Calculated properties

| Crystal | Symmetry | Method | Remark | Result |
|---|---|---|---|---|
| ordered TiGe0.5Si1.5 | Pmmn, No. 59 | r2SCAN | - | percent change in lattice parameter a per 1% change in volume 0.26; per cent change in b-axis length for a unit-cell volume change of 1 per cent 0.22; percent change in lattice parameter c per 1% change in volume 0.52 |
| CuAu-ordered copper aluminum diselenide | - | r²SCAN+rVV10 | - | percent change in lattice parameter a per 1% change in volume 0.08; percent change in lattice parameter c per 1% change in volume 0.84 |
| AsBi3S3Te3 | R3m, No. 160 | r²SCAN+rVV10 | - | percent change in lattice parameter a per 1% change in volume 0.14; percent change in lattice parameter c per 1% change in volume 0.71 |
| LiO6Si2Ti pyroxene | - | r²SCAN+U | - | percent change in lattice parameter a per 1% change in volume 0.44; per cent change in b-axis length for a unit-cell volume change of 1 per cent 0.34; percent change in lattice parameter c per 1% change in volume 0.31 |
| α-copper pyrophosphate | C2/c, No. 15 | r2SCAN | - | percent change in lattice parameter a per 1% change in volume 0.66; per cent change in b-axis length for a unit-cell volume change of 1 per cent 0.09; percent change in lattice parameter c per 1% change in volume 0.47 |
| B2C3Th2 | Pnnm, No. 58 | r2SCAN | - | percent change in lattice parameter a per 1% change in volume 0.28; per cent change in b-axis length for a unit-cell volume change of 1 per cent 0.26; percent change in lattice parameter c per 1% change in volume 0.45 |
| Ag2CdS3SeSi | Cm, No. 8 | r2SCAN | - | percent change in lattice parameter a per 1% change in volume 0.29; per cent change in b-axis length for a unit-cell volume change of 1 per cent 0.37; percent change in lattice parameter c per 1% change in volume 0.35 |
| Ni2SbTe2 | P6_3/mmc, No. 194 | r²SCAN+rVV10 | - | percent change in lattice parameter a per 1% change in volume 0.07; percent change in lattice parameter c per 1% change in volume 0.85 |
| gaspéite (nickel carbonate) | - | r²SCAN+U | - | percent change in lattice parameter a per 1% change in volume 0.22; percent change in lattice parameter c per 1% change in volume 0.57 |
| VAu4 | I4/m | r2SCAN | - | percent change in lattice parameter a per 1% change in volume 0.39; percent change in lattice parameter c per 1% change in volume 0.22 |
| CrNb4S8 | P6_3/mmc, No. 194 | r2SCAN | - | percent change in lattice parameter a per 1% change in volume 0.24; percent change in lattice parameter c per 1% change in volume 0.52 |
| Sb2SnTe4 | R-3m, No. 166 | r²SCAN+rVV10 | - | percent change in lattice parameter a per 1% change in volume 0.19; percent change in lattice parameter c per 1% change in volume 0.61 |
| CuGeO3 (copper germanate) | R-3, No. 148 | r2SCAN | - | percent change in lattice parameter a per 1% change in volume 0.32; percent change in lattice parameter c per 1% change in volume 0.35 |
| Sr4Ru3O10 | Cmce | r2SCAN | In frozen waves, with the same functional and other k-points, the mode nearest to the one at 446 cm⁻¹ lies at 422, so that frequency is doubtful | percent change in lattice parameter a per 1% change in volume 0.33; per cent change in b-axis length for a unit-cell volume change of 1 per cent 0.33; percent change in lattice parameter c per 1% change in volume 0.33 |
| Ca3CrN3 | Cmcm, No. 63 | r2SCAN | - | percent change in lattice parameter a per 1% change in volume 0.33; per cent change in b-axis length for a unit-cell volume change of 1 per cent 0.35; percent change in lattice parameter c per 1% change in volume 0.32 |
| Ba2LaO6Sb | R-3, No. 148 | r2SCAN | - | percent change in lattice parameter a per 1% change in volume 0.29; percent change in lattice parameter c per 1% change in volume 0.41 |
| kesterite Ag2GeSe4Zn | - | r2SCAN | - | percent change in lattice parameter a per 1% change in volume 0.27; percent change in lattice parameter c per 1% change in volume 0.45 |
| B2Ir5Mg2Zn | P4/mbm, No. 127 | r2SCAN | - | percent change in lattice parameter a per 1% change in volume 0.37; percent change in lattice parameter c per 1% change in volume 0.27 |
| Ni2Si2Zr | I4/mmm, No. 139 | r2SCAN | - | percent change in lattice parameter a per 1% change in volume 0.38; percent change in lattice parameter c per 1% change in volume 0.24 |
| Ag2SiTe4Zn | I-4, No. 82 | r²SCAN+rVV10 | - | percent change in lattice parameter a per 1% change in volume 0.30; percent change in lattice parameter c per 1% change in volume 0.39 |
| Sc2Si3 | Fdd2, No. 43 | r2SCAN | - | percent change in lattice parameter a per 1% change in volume 0.30; per cent change in b-axis length for a unit-cell volume change of 1 per cent 0.35; percent change in lattice parameter c per 1% change in volume 0.35 |
| DyGe2Pt2 | P4/nmm, No. 129 | r2SCAN | In frozen waves, with the same functional and other k-points, the mode nearest to the one at 153 cm⁻¹ lies at 163, so that frequency is doubtful | percent change in lattice parameter a per 1% change in volume 0.43; percent change in lattice parameter c per 1% change in volume 0.14 |
| Ag3S8TeY3 | R-3m, No. 166 | r2SCAN | - | percent change in lattice parameter a per 1% change in volume 0.21; percent change in lattice parameter c per 1% change in volume 0.59 |
| SnMoO4 | I41md | r2SCAN | - | percent change in lattice parameter a per 1% change in volume 0.40; percent change in lattice parameter c per 1% change in volume 0.20 |